First-principles data

InGa2N2As (I-4m2) by MACE-MPA-0 (machine-learned potential) → heat of formation -0.09 eV/atom
tristrontium tellurate (R-3) by HSE06 → computed minimum direct band gap 5.519 eV
ordered Ge0.25Si0.75O2 (P-4), +1.5% biaxial strain parallel to (001) by rigid-ion Morse (force field) (remark: doubtful) → strain energy per atom 2.905 meV per atom, average in-plane stress (σ_xx + σ_yy)/2 (tensile > 0) 1.722 GPa
ordered Sn0.2Si0.3Ge0.5 (Imm2) by GLLB-SC → computed minimum direct band gap 0.642 eV
α-trisilicon tetranitride by PBEsol → unit cell dimension a 7.771 Å, c-axis lattice parameter 5.633 Å, theoretical density 3.163 g/cc, average nearest-neighbor distance 1.731 Å, distance from silicon to the closest atom in its first coordination shell 1.726 Å, longest Si–X distance (X = first-shell neighbor) 1.753 Å; vs expt.: a = 7.8 Å (α, hexagonal), density = 3.2 g/cm³ (α, ceramic, hot pressed)
CoNiCu2 (Imm2), uniaxially strained by -1.5% along [001] by PBE → density of electronic states g(E) within roughly 0.2 eV on either side of the Fermi level 0.971 states/eV per atom, mean Fermi speed 2.615 10⁵ m/s, spin polarisation near the Fermi level -64.89 %, maximum spin magnetic moment on a single atom 1.592 Bohr magnetons
AuPdCo2Ge4 (Pm) by PET-OMat-S (machine-learned potential) → atomic volume 15.5 Å^3/atom
Li2AgAl (Fm-3m) by PBEsol → bulk modulus B_0 49 GPa